Computed values

Crystal & Case & Functional & Remark & Change in transition-state energy from the clean surface, with both energies relative to the gas [eV] \\
\hline
the reaction N2O* → N2* + O* on Ru(0001) precovered with 1.3 dmpd per nm² & 1.59 nm² cell, dmpd: 2,4-dimethylpentadienyl & r²SCAN+rVV10//rev-vdW-DF2 & the same calculation in rev-vdW-DF2 missed its lab check on clean surfaces' barriers; the clean surface's value is doubtful; the clean surface's cell may differ in width & -0.03 \\